Li2AlF5 (space group P4/mmm)
functional: GGA-PBEsol
volume: 12.3 Å³/atom